Simulation summary

| Crystal | Symmetry | Case | Theory | Remark | Result |
|---|---|---|---|---|---|
| h-BN | P63/mmc | Cr on B's site | HSE06 | this method missed its lab check on levels | emission width at 300 K (electron capture at charge +1) 0.66 eV |
| cubic diamond (carbon) | - | point defect H_C | DD-RSH-CAM | this method missed its lab check on levels | emission width at 300 K (electron capture at charge 0) 0.29 eV |
| ordered In0.125Al0.875N | Cm | point defect Ag_i, atomically ordered alloy | HSE06 | a lower state may be missing; a charge may not be stable; this method missed its lab check on levels | emission width at 300 K (electron capture at charge +2) 0.49 eV |
| ferroelectric LiNbO3 | R3c | Ga on Li's site | HSE06 | - | emission width at 300 K (hole capture at charge +1) 0.60 eV |
| 4H-silicon carbide | P63mc | point defect W_i | DD-RSH-CAM | a lower state may be missing; this method missed its lab check on levels | emission width at 300 K (electron capture at charge +2) 0.47 eV |
| 2H-molybdenum diselenide | - | point defect Ge_Se | DD-RSH-CAM | - | emission width at 300 K (electron capture at charge 0) 0.19 eV |
| cubic boron phosphide | - | point defect Ru_i | DD-RSH-CAM | a lower state may be missing; this method missed its lab check on levels | emission width at 300 K (electron capture at charge +1) 0.31 eV |
| ordered ZnSe0.25S0.75 | P-43m | point defect As_Se, atomically ordered alloy | DD-RSH-CAM | this method missed its lab check on levels | emission width at 300 K (electron capture at charge 0) 0.41 eV |